DFT results

crystal; functional; remark; result
SnGeTe glass (atomic ratio Sn:Ge:Te = 15:14:71); r2SCAN+rVV10; "a learned potential made the glass; this method failed its lab check; its conductivities tend to be low"; Allen-Feldman thermal conductivity (600 K) 0.146 W/(m K)
Ga₁₇.₉In₁₁.₁Sn₉.₂O₆₁.₈ glass; r2SCAN+rVV10; "a learned potential made the glass; this method failed its lab check; its conductivities tend to be low"; Allen-Feldman thermal conductivity (600 K) 0.947 W/(m K)
Ga–Zn–Mg–O glass (27.2 at.% Ga, 13.8 at.% Zn, 2.2 at.% Mg and 56.8 at.% O); r2SCAN+rVV10; "a learned potential made the glass; this method failed its lab check; its conductivities tend to be low"; "Allen-Feldman thermal conductivity (100 K) 0.480 W/(m K); Allen-Feldman thermal conductivity (150 K) 0.623 W/(m K); Allen-Feldman thermal conductivity (200 K) 0.716 W/(m K); Allen-Feldman thermal conductivity (250 K) 0.779 W/(m K); Allen-Feldman thermal conductivity (400 K) 0.877 W/(m K); Allen-Feldman thermal conductivity (500 K) 0.906 W/(m K)"
Zr–Ti–Sr–Si–O glass (10.5 at.% Zr, 10.1 at.% Ti, 8.3 at.% Sr, 7.2 at.% Si and 63.9 at.% O); r2SCAN+rVV10; "a learned potential made the glass; this method failed its lab check; its conductivities tend to be low"; "Allen-Feldman thermal conductivity (100 K) 0.409 W/(m K); Allen-Feldman thermal conductivity (150 K) 0.556 W/(m K); Allen-Feldman thermal conductivity (200 K) 0.661 W/(m K); Allen-Feldman thermal conductivity (250 K) 0.735 W/(m K); Allen-Feldman thermal conductivity (400 K) 0.858 W/(m K); Allen-Feldman thermal conductivity (500 K) 0.897 W/(m K)"
La–Al–Hf–O glass (13.2 at.% La, 12.4 at.% Al, 12 at.% Hf and 62.4 at.% O); r2SCAN+rVV10; "a learned potential made the glass; this method failed its lab check; its conductivities tend to be low"; "Allen-Feldman thermal conductivity (100 K) 0.375 W/(m K); Allen-Feldman thermal conductivity (150 K) 0.519 W/(m K); Allen-Feldman thermal conductivity (200 K) 0.627 W/(m K); Allen-Feldman thermal conductivity (250 K) 0.704 W/(m K); Allen-Feldman thermal conductivity (400 K) 0.829 W/(m K); Allen-Feldman thermal conductivity (500 K) 0.868 W/(m K)"
Sn₂₄.₉In₇Ga₃.₂O₆₅ glass; r2SCAN+rVV10; "a learned potential made the glass; this method failed its lab check; its conductivities tend to be low"; "Allen-Feldman thermal conductivity (100 K) 0.440 W/(m K); Allen-Feldman thermal conductivity (150 K) 0.590 W/(m K); Allen-Feldman thermal conductivity (200 K) 0.695 W/(m K); Allen-Feldman thermal conductivity (250 K) 0.769 W/(m K); Allen-Feldman thermal conductivity (400 K) 0.886 W/(m K); Allen-Feldman thermal conductivity (500 K) 0.921 W/(m K)"
Hf–La–Al–Ti–O glass (19.1 at.% Hf, 8.5 at.% La, 3.9 at.% Al, 3.9 at.% Ti and 64.6 at.% O); r2SCAN+rVV10; "a learned potential made the glass; this method failed its lab check; its conductivities tend to be low"; Allen-Feldman thermal conductivity (600 K) 0.928 W/(m K)
SbSe₉ glass; r2SCAN+rVV10; "a learned potential made the glass; this method failed its lab check; its conductivities tend to be low"; "Allen-Feldman thermal conductivity (100 K) 0.122 W/(m K); Allen-Feldman thermal conductivity (150 K) 0.127 W/(m K); Allen-Feldman thermal conductivity (200 K) 0.129 W/(m K); Allen-Feldman thermal conductivity (250 K) 0.130 W/(m K); Allen-Feldman thermal conductivity (400 K) 0.132 W/(m K); Allen-Feldman thermal conductivity (500 K) 0.132 W/(m K)"
AsSeS glass (atomic ratio As:Se:S = 39:42:19); r2SCAN+rVV10; "a learned potential made the glass; this method failed its lab check; its conductivities tend to be low"; "Allen-Feldman thermal conductivity (100 K) 0.131 W/(m K); Allen-Feldman thermal conductivity (150 K) 0.140 W/(m K); Allen-Feldman thermal conductivity (200 K) 0.144 W/(m K); Allen-Feldman thermal conductivity (250 K) 0.146 W/(m K); Allen-Feldman thermal conductivity (400 K) 0.148 W/(m K); Allen-Feldman thermal conductivity (500 K) 0.148 W/(m K)"
Zn–Sn–W–O glass (20.4 at.% Zn, 13.1 at.% Sn, 5 at.% W and 61.5 at.% O); r2SCAN+rVV10; "a learned potential made the glass; this method failed its lab check; its conductivities tend to be low"; Allen-Feldman thermal conductivity (600 K) 0.803 W/(m K)
amorphous Ge32S38Te18Se12; r2SCAN+rVV10; "a learned potential made the glass; this method failed its lab check; its conductivities tend to be low"; "Allen-Feldman thermal conductivity (100 K) 0.128 W/(m K); Allen-Feldman thermal conductivity (150 K) 0.139 W/(m K); Allen-Feldman thermal conductivity (200 K) 0.145 W/(m K); Allen-Feldman thermal conductivity (250 K) 0.148 W/(m K); Allen-Feldman thermal conductivity (400 K) 0.152 W/(m K); Allen-Feldman thermal conductivity (500 K) 0.153 W/(m K)"
In₃₀.₈Zr₄.₆Hf₃.₁O₆₁.₅ glass; r2SCAN+rVV10; "a learned potential made the glass; this method failed its lab check; its conductivities tend to be low"; "Allen-Feldman thermal conductivity (100 K) 0.457 W/(m K); Allen-Feldman thermal conductivity (150 K) 0.608 W/(m K); Allen-Feldman thermal conductivity (200 K) 0.714 W/(m K); Allen-Feldman thermal conductivity (250 K) 0.786 W/(m K); Allen-Feldman thermal conductivity (400 K) 0.896 W/(m K); Allen-Feldman thermal conductivity (500 K) 0.928 W/(m K)"
Ti–Ta–Zr–O glass (12.2 at.% Ti, 11.6 at.% Ta, 7.5 at.% Zr and 68.6 at.% O); r2SCAN+rVV10; "a learned potential made the glass; this method failed its lab check; its conductivities tend to be low"; "Allen-Feldman thermal conductivity (100 K) 0.402 W/(m K); Allen-Feldman thermal conductivity (150 K) 0.572 W/(m K); Allen-Feldman thermal conductivity (200 K) 0.699 W/(m K); Allen-Feldman thermal conductivity (250 K) 0.792 W/(m K); Allen-Feldman thermal conductivity (400 K) 0.947 W/(m K); Allen-Feldman thermal conductivity (500 K) 0.997 W/(m K)"
In–Al–Sn–Ga–O glass (14.7 at.% In, 11.2 at.% Al, 6.6 at.% Sn, 6.2 at.% Ga and 61.3 at.% O); r2SCAN+rVV10; "a learned potential made the glass; this method failed its lab check; its conductivities tend to be low"; Allen-Feldman thermal conductivity (600 K) 0.952 W/(m K)
Ti–Ta–Si–Ba–O glass (13.4 at.% Ti, 12.8 at.% Ta, 3.5 at.% Si, 2.2 at.% Ba and 68.1 at.% O); r2SCAN+rVV10; "a learned potential made the glass; this method failed its lab check; its conductivities tend to be low"; Allen-Feldman thermal conductivity (600 K) 0.899 W/(m K)
Hf–Si–O–N glass (28 at.% Hf, 9.8 at.% Si, 35.5 at.% O and 26.7 at.% N); r2SCAN+rVV10; "a learned potential made the glass; this method failed its lab check; its conductivities tend to be low"; Allen-Feldman thermal conductivity (600 K) 0.862 W/(m K)